Calculated properties

PBEsol on rescaled r²SCAN geometries run on moly disilicide [I4/mmm], one O atom captured by the Mo monovacancy (remark: not checked against measurements) finished: common logarithm of the vacancy content per matrix atom that puts half of the O in O–vacancy complexes at 100 °C = -43.1, common logarithm of the vacancy content per matrix atom that puts half of the O in O–vacancy complexes at 400 °C = -24.4, common logarithm of the vacancy content per matrix atom that puts half of the O in O–vacancy complexes at 800 °C = -15.7
r²SCAN+rVV10 on rescaled r²SCAN geometries run on niobium(III) nitride [P-6m2], one O atom captured by the N monovacancy (remark: not checked against measurements) finished: common logarithm of the vacancy content per matrix atom that puts half of the O in O–vacancy complexes at 100 °C = -85.8, common logarithm of the vacancy content per matrix atom that puts half of the O in O–vacancy complexes at 400 °C = -47.8, common logarithm of the vacancy content per matrix atom that puts half of the O in O–vacancy complexes at 800 °C = -30.3
RPBE on rescaled r²SCAN geometries run on MoP [P-6m2], O trapped at a vacancy of Mo (remark: not checked against measurements) finished: common logarithm of the vacancy content per matrix atom that puts half of the O in O–vacancy complexes at 100 °C = -14.8, common logarithm of the vacancy content per matrix atom that puts half of the O in O–vacancy complexes at 400 °C = -8.7, common logarithm of the vacancy content per matrix atom that puts half of the O in O–vacancy complexes at 800 °C = -5.8
r2SCAN run on TaB2 [P6/mmm], O trapped at a vacancy of B (remark: not checked against measurements; the real crystal is probably full of vacancies, unlike this ideal one) finished: common logarithm of the vacancy content per matrix atom that puts half of the O in O–vacancy complexes at 100 °C = -8.2, common logarithm of the vacancy content per matrix atom that puts half of the O in O–vacancy complexes at 400 °C = -4.9, common logarithm of the vacancy content per matrix atom that puts half of the O in O–vacancy complexes at 800 °C = -3.4
RPBE on rescaled r²SCAN geometries run on niobium diboride [P6/mmm], one O atom captured by the Nb monovacancy (remark: not checked against measurements; the real crystal is probably full of vacancies, unlike this ideal one) finished: common logarithm of the vacancy content per matrix atom that puts half of the O in O–vacancy complexes at 100 °C = -19.1, common logarithm of the vacancy content per matrix atom that puts half of the O in O–vacancy complexes at 400 °C = -10.9, common logarithm of the vacancy content per matrix atom that puts half of the O in O–vacancy complexes at 800 °C = -7.2